NiRuSb6 (space group C2/m) was studied in HSE06, where its calculated electronic band gap equals 0.0 eV.